First-principles data

luzonite-type InGa3As4 (110), Ga2As2-terminated, with InGaAs2 beneath, from the bulk band edges | r²SCAN+rVV10 | CBM depth below vacuum 4.56 eV
C1 Ca1 O5 Te1 (011) (Pbca), Ca-terminated, with CaTeO beneath, from the bulk band edges | r2SCAN | CBM depth below vacuum 1.26 eV
alpha-BBO (BBO), (10-110) facet, O-terminated, with BO beneath, from the bulk band edges | HSE06 | CBM depth below vacuum 1.04 eV
Ga4 Hg1 P4 Se1 (11-20) (R3m), Ga4 Hg1 P4 Se1-terminated, with Ga4 Hg1 P4 Se1 beneath, from the bulk band edges | r2SCAN | CBM depth below vacuum 3.96 eV
Hf2Pd2InBi (I-42d), (001) surface, ending in Hf2InBi over 2 Pd, from the bulk band edges | HSE06 | CBM depth below vacuum 3.81 eV
Ag1 Al1 Cd2 O4 (110) (I-42m), O-terminated, with 2 Cd beneath, from the bulk band edges | r2SCAN | CBM depth below vacuum 5.29 eV
cesium tetrachlorogallate (CsGaCl4) (Pnma), (001) facet, Cl-terminated, with Cl and CsCl2 beneath, from the bulk band edges | r²SCAN+rVV10 | CBM depth below vacuum 2.94 eV
zinc diselenite (ZnSe2O5) (Pbcn), (001) facet, Se-terminated, with O beneath, from the bulk band edges | r2SCAN | CBM depth below vacuum 2.57 eV
Al1 O8 Ru1 Sr4 (101) (Cmmm), Al1 O8 Ru1 Sr4-terminated, with Al1 O8 Ru1 Sr4 beneath, from the bulk band edges | r2SCAN | CBM depth below vacuum 2.99 eV
Ir1 La2 Mg1 O6 (11-3) (P2_1/c), O-terminated, with 3 O beneath, from the bulk band edges | r2SCAN | CBM depth below vacuum 4.17 eV
sodium disulfate (Na2S2O7) (P-1), (001) facet, O-terminated, with 2 O beneath, from the bulk band edges | HSE06 | CBM depth below vacuum 1.45 eV
KCrO2 (R-3m), (10-11) surface, ending in half a plane of K over O, from the bulk band edges | r²SCAN+U (remark: The ionisation energy lies outside the usual range, so it may be wrong) | CBM depth below vacuum -1.58 eV
scandium(III) telluride (Sc2Te3) (C2/m), (010) facet, ScTe2-terminated, with Sc2Te2 beneath, from the bulk band edges | r²SCAN+rVV10 | CBM depth below vacuum 4.63 eV
Sr3Al4O9 (P-1), (010) surface, ending in O over Al, from the bulk band edges | HSE06 | CBM depth below vacuum 1.83 eV
Al2 Fe2 Ir1 Rh1 Ti2 (100) (P-4m2), TiFeRhAl-terminated, with TiFeIrAl beneath, from the bulk band edges | r2SCAN | CBM depth below vacuum 4.04 eV
P4 Si1 Sn1 Zn2 (110) (I-4), P-terminated, with ZnSi beneath, from the bulk band edges | r2SCAN | CBM depth below vacuum 4.19 eV